Simulation summary

5-atom Pt cluster on the bare AlN(10-10) surface, unreacted with the surface; rev-vdW-DF2 (remark: the same calculation in r2SCAN+rVV10 missed its lab check; a larger cell may hold a lower, longer shape); energy of the heaped or upright form less the flat-lying form 0.21 eV
wurtzite ZnO with Mg on 16.7% of the cation sites, (0001) film at 0% biaxial strain, one quasi-random Zn40Mg8O48 cell; DFT (LDA) (remark: not checked against measurements); a-axis lattice constant 3.195 angstrom; lattice constant c 5.138 angstrom
unsupported (110) nanosheet comprising 4 cationic layers of m-HfO2 (P21/c), bare surfaces; HSE06 on r²SCAN+rVV10 geometries (remark: not checked against measurements; the k-mesh can miss a band edge); mean IE of the two faces 6.92 eV; electron affinity referenced to the mean vacuum level of the two surfaces 1.65 eV; calculated E_g (counting any surface states) 5.3 eV
the gas-phase ion-pair formation e⁻ + GaMe2Br → GaMe2⁺ + Br⁻ + e⁻; ωB97M-V//ωB97X-D3(BJ) (remark: not checked against measurements); E_th (thermochemical, 0 K) 6.71 eV
the gas-phase ion-pair formation e⁻ + Ni(O2CH)2 → Ni(O2CH)⁺ + O2CH⁻ + e⁻; r²SCAN-D4//ωB97X-D3(BJ) (remark: not checked against measurements; a ground state's spin is unsure); E_th (thermochemical, 0 K) 9.13 eV
the Σ13 (320)[001] symmetric tilt grain boundary in rock-salt TaC; LAK + Landauer transport (remark: the same calculation in r2SCAN missed its lab check on pure metals' clean boundaries); resistance–area product (RA) 1.36 fΩ m²; R̄ 59.3 %; Landauer G/A 0.4364 ×10¹⁵ S/m²
amorphous InGaZnO4 with a low mass density of 5.24 g cm⁻³, O atom (bonded to 1 In and 2 Ga; 3.18 Å from the defect) at an O vacancy (charge 0; the missing O was bonded to 2 Ga and 1 Zn; nearest metals Zn at 1.4 Å, Ga at 1.7 Å, Ga at 2.8 Å, Ga at 3.6 Å and In at 3.7 Å); DFT (r2SCAN) (remark: such values missed their lab check; a learned potential made the glass); oxygen-17 quadrupolar coupling C_Q 4.73 MHz; electric-field-gradient (EFG) asymmetry η 0.56
amorphous Al2O3 with 7.2 OH/nm², reaction C5H7O2* + H* → Hacac at a full inhibitor layer of acetylacetone (enol) (bound by Hacac + OH* → C5H7O2* + H2O; 3.6 per nm²), supercell area of 1.11 nm²; transition-state theory on rev-vdW-DF2//r²SCAN+rVV10 (remark: r2SCAN+rVV10 missed its lab check on layers' densities and losses; one patch of a glass that a learned potential made; the slab has a lower form); Arrhenius activation energy for the forward reaction (250 °C) 1.09 eV; log10 of the forward reaction rate constant in s⁻¹, T = 250 °C 2.9; decadic logarithm of the reverse reaction rate constant, k in s⁻¹, at 250 °C 7.8
CNH(a) → NH(a) + C(a), Mo5Si3(110), Si termination; RPBE//rev-vdW-DF2 (remark: not checked against measurements); energy change of the surface reaction, each species adsorbed on its own -0.39 eV
single gas-phase pair of neutral Mg and Pd atoms, lowest-lying electronic state obtained; scalar-relativistic r²SCAN; HOMO level at 1.1 Å separation -3.59 eV; HOMO level at 1.2 Å separation -4.03 eV; HOMO level at 1.3 Å separation -4.25 eV; HOMO level at 1.4 Å separation -4.67 eV; HOMO level at 1.5 Å separation -5.00 eV; HOMO level at 1.6 Å separation -5.20 eV
aqueous-phase [ReO2Cl2(OH)(H2O)], S = 0 state in a distorted octahedral environment; ωB97M-V/SMD//B3LYP-D4 with no outer waters; highest occupied orbital eigenvalue ε_H -10.560 eV; LUMO eigenvalue (state may have diffuse character) -1.972 eV; implicit solvation energy -65.9 kJ/mol; electric dipole moment 6.67 D
amorphous Ga2O3, O atom (neighbours Ga at 1.85 Å (which has 4 O), Ga at 1.85 Å (4 O), Ga at 2.02 Å (5 O)), defect-free, melt-quenched sample 2, broadened by 1 eV, energy scale aligned to the experimental peak of ZnO; r²SCAN with half a core hole (remark: not checked against measurements; a learned potential made the glass); absolute height of the 1st of 2 peaks in the oxygen K-edge absorption spectrum 1.41 Mb; O K-edge absorption cross section at the 2nd of 2 peaks 0.82 Mb
gas-phase reaction CH2NH2⁻ → NH2⁻ + CH2, parent molecule: aminomethyl radical; ωB97M-V//ωB97X-D3(BJ) (remark: not checked against measurements; the ion is at best metastable); E_diss at 0 K 3.18 eV
dissociation of [Ru(C3H4N2)(H2O)5]³⁺ into [Ru(C3H4N2)(OH)(H2O)4]²⁺ and H⁺ in water, ligand, in any protonation state: imidazole; r²SCAN-D4/SMD//B3LYP-D4 with 12 explicit outer waters (remark: the same calculation in ωB97M-V/SMD missed its lab check; the method's mean absolute error on like measurements is 2.6 log units); pK_a at 25 °C -5.7
production of NH2⁻ plus AlH by dissociative attachment of a free electron to vapor-phase AlH(NH2); CCSD(T)//ωB97X-D3(BJ) (remark: not checked against measurements); E_th (thermochemical, 0 K) 2.33 eV
vapor-phase elimination of atomic Cl from CFClBr to give CFBr; ωB97M-V//ωB97X-D3(BJ) (remark: not checked against measurements); D_0 2.55 eV
clean Si(111)-2×2 with adatoms, band of the bend of SiH bonded to four Si (2 modes per cell) at the reacting site after the step PH3(g) → PH2* + H* (at an adatom and the nearest rest atom (bare Si and bare Si)), 1.5 nm² cell; r²SCAN+rVV10 (remark: not checked against measurements; this method's intensities are noisy on Si and Ge, and weak ones by twofold or more; the product may have lower forms); integrated IR absorption intensity per cell, polarised along the surface normal 0.2 km/mol
vapor-phase elimination of atomic F from SbF2Br to give SbFBr; r²SCAN-D4//ωB97X-D3(BJ) (remark: not checked against measurements); D_0 4.76 eV
gaseous Zn(SiH3), name: (silyl)zinc; PBE0-D3(BJ)//ωB97X-D3(BJ) (remark: not checked against measurements); vertical IE 7.13 eV; IP_ad 6.90 eV; vertical electron affinity 0.94 eV; EA_adiab 1.25 eV; vertical detachment energy (VDE) of the anion 1.48 eV
diamond-cubic Ge (Fd-3m), B on Ge's site next to a vacancy of Ge, at the measured lattice, charge 0, spin 1/2, about Cs symmetry, nucleus: Ge with 4 Ge at 2.45 to 2.47 Å, 2.47 Å from the atom with the most spin, mean of 2 alike; r²SCAN on HSE06 geometries (remark: sensitive to the k-mesh; the isotropic part lacks core polarization); isotropic ⁷³Ge hyperfine constant -8.24 MHz; ⁷³Ge dipolar hyperfine constant T (A∥ = a_iso + 2T) -2.21 MHz
pristine Ru(0001) slab, band of the antisymmetric Ru-N stretch of NH2 bonded to two Ru (one mode per cell) at the reacting site after the step NH3 → NH2* + H* (NH3 dissociates at a bond to H), simulation cell of 1.0 nm²; rev-vdW-DF2 (remark: the product may have lower forms); mean bond distance of the stretching bonds 2.109 angstrom
pristine (100) surface of TiN, reaction [CHO2]* + MoO2Cl2 → Cl* + [CHO2]MoO2Cl* at a full inhibitor layer of HCOOH (bound by HCOOH → CHO2* + ½ H2; 5.6 per nm²), at a gas pressure of 10 Pa, in a 1.78 nm² simulation cell; transition-state theory on rev-vdW-DF2//r²SCAN+rVV10 (remark: not checked against measurements; from a constrained structure, not a true saddle; the constraint may raise the top; with estimated vibrations); k_B T² d ln k/dT for the reaction from the adsorbed state at 400 °C 0.92 eV; log10 of the forward rate constant from the adsorbed state (s⁻¹) at 400 °C 3.6; base-10 logarithm of the per-site forward rate in s⁻¹ at 400 °C, assuming no reverse reaction -6.2
the reaction Al(CH3)F2* → AlF2* + CH3* on Al/Ir-terminated IrAl(110); harmonic transition-state theory on r²SCAN+rVV10//rev-vdW-DF2 (remark: the same calculation in rev-vdW-DF2 missed its lab check on barriers; an earlier saddle may be higher; only an estimate, as no saddle converged); log10 of the forward rate coefficient in s⁻¹ at 200 °C 11.4; log10 of the forward rate coefficient in s⁻¹ at 300 °C 11.6; log10 of the forward rate coefficient in s⁻¹ at 400 °C 11.7; log10 of the backward rate constant in site⁻¹ s⁻¹ at 300 °C and unit coverages 9.8; log10 of the reaction probability per gas-surface collision at 300 °C 0.0
single gas-phase pair of neutral Se and Hg atoms, lowest electronic state found, unrestricted calculation; scalar-relativistic MP2 (remark: unlike r2SCAN's); number of excess majority-spin electrons at a distance of 0.6 Å 2; number of excess majority-spin electrons at a distance of 2.4 Å 0.00
clean (111) surface of copper, isopropoxodimethylaluminium adsorbed on a full inhibitor layer of butanethiol (bound by BuSH → C4H9S* + ½ H2; 6.1 per nm²), less one molecule per cell,, at a gas pressure of 10 Pa, in a 1.48 nm² simulation cell; transition-state theory on optB88-vdW//r²SCAN+rVV10 (remark: not checked against measurements; the inhibitors move aside, over an unknown barrier; with estimated vibrations); log10 of the equilibrium site occupancy (fraction of sites) by the intact molecule at 250 °C, neglecting reactions -5.4
3C-SiC (F-43m), interstitial hydrogen atom (H_i), 3C polytype, charge 0, spin 1/2, about Cs symmetry, nucleus: H with 1 C at 1.08 Å and 1 Si at 1.66 Å, part of the defect, 1.66 Å from the atom with the most spin; r²SCAN on HSE06 geometries (remark: this charge is never the stable one; the cell is far too small for this state); isotropic ¹H HFCC a_iso -6.72 MHz; ¹H anisotropic hyperfine constant b (A∥ = a + 2b) 4.91 MHz; local spin population from Voronoi analysis 0.018 electrons
gas-phase dissociative ionization e⁻ + Mo(CO)4(CNMe) → Mo(CO)4 + CNMe⁺ + 2 e⁻, CNMe: methyl isocyanide; PBE0-D3(BJ)//ωB97X-D3(BJ) (remark: not checked against measurements); E_th (thermochemical, 0 K) 13.06 eV
an isolated pair of neutral Ru and Cd atoms, lowest electronic state found, relative to the separate atoms; scalar-relativistic LDA (remark: not checked against measurements); interatomic potential at 0.8 Å 575.6 eV; interatomic potential at 0.9 Å 348.1 eV; interatomic potential at 1 Å 219.3 eV; interatomic potential at 1.1 Å 141.8 eV; interatomic potential at 1.2 Å 92.25 eV; interatomic potential at 1.3 Å 59.82 eV
[GaBr(H2O)5]²⁺(aq), singlet state, octahedral geometry; ωB97M-V/SMD//B3LYP-D4 with no outer waters; highest occupied orbital eigenvalue ε_H -10.333 eV; LUMO eigenvalue (state may have diffuse character) 0.080 eV; implicit solvation energy -1012.2 kJ/mol; dipole moment about the center of mass 18.12 D
isolated Ir adatom on an (111)-oriented fcc Ir surface, bulk-terminated surface; DFT-PBEsol (remark: the same calculation in r2SCAN missed its lab check); migration energy E_m 0.40 eV; activation energy of diffusion, formation plus migration 2.45 eV
GaN, gallium antisite on the nitrogen site (Ga_N), ground-state structure at each charge state q; hybrid DFT (HSE06) (remark: not checked against measurements); (+/0) level relative to the valence band maximum 2.15 eV; shift per unit pressure of the (+1/0) defect level measured from the valence band edge, E_T − E_V 3 meV/GPa; shift per unit pressure of the (+1/0) trap depth measured from the conduction band edge, E_C − E_T 35 meV/GPa
the aqueous oxidation of the Ge-Si bond of Ge(SiH3)(OH)2-SiH3 (a cluster model of SiGe) by H2O2, 6 further explicit waters, etchant at 1 mol/L, an alternative to the lowest path found, multistep oxidation; LC-ωPBE-D3(BJ)/SMD//B3LYP-D4 (remark: this method missed its lab check; ωB97M-V's barriers for Ge and SiGe are far above those from measured etch rates); ΔG‡ at 25 °C (maximum rise in G from the reactants or any prior minimum) 132.4 kJ/mol